{"formula": "As2 Ga3 P1", "sg": "P3m1, No. 156", "xc": "MS2", "average volume per atom [A^3/atom]": 22.2}
{"formula": "HfZr2Co3Zn3In3", "sg": "Imm2", "case": "+1.5% biaxial strain in the (001) plane", "xc": "GGA-PBEsol", "average volume per atom [A^3/atom]": 15.9}